DFT results

When the reaction AlCl3(NH3)2* + 3 H* (on O) → Al vacancy holding 3 H + AlCl3(NH3)2(g) at a top Al atom (originally bonded to 3 O) on bare amorphous Al2O3 (1.11 nm² cell) is calculated with RPBE//r2SCAN+rVV10 (remark: not checked against measurements; one patch of a glass that a learned potential made), the E_des of the etch product is 1.09 eV.
When AsH3 on clean Ru(0001) (intact molecule, surface coverage 0.99 nm^-2) is calculated with rev-vdW-DF2 (remark: the same calculation in r2SCAN+rVV10 missed its lab check; at best metastable, as a reacted form is lower in r2SCAN+rVV10), the E_slab+ads − E_slab − E_ads,free is -1.26 eV.